Simulation summary

When the gas-phase reaction SiI3N(C(CH3)(NCH(CH3)2))(CH(CH3)2) → CH3CH(CH3)NC(CH3)NC(CH3)CH3 + SiHI3 is calculated with PBE0-D3(BJ), the magnitude of the transition state's imaginary frequency is 451 cm-1, the C-H distance in the transition state (breaking bond) is 1.72 Å, the Si-N distance in the transition state (breaking bond) is 2.96 Å and the Si-H distance in the transition state (forming bond) is 1.536 Å. When the point defect Au_i in monoclinic hafnia (P2_1/c) (charge +2, spin 1/2, about Ci symmetry, nucleus: Hf with 7 O at 2.04 to 2.22 Å, 2.99 Å from the atom with the most spin, mean of 2 alike) is calculated with HSE (remark: hardly checked against measurements for such a metal; this charge is never the stable one; the isotropic part lacks core polarization), the principal ¹⁷⁷Hf hyperfine value (smallest in size) is -5.13 MHz, the principal ¹⁷⁷Hf hyperfine value (middle in size) is -5.42 MHz and the principal ¹⁷⁷Hf hyperfine value (largest in size) is -6.06 MHz.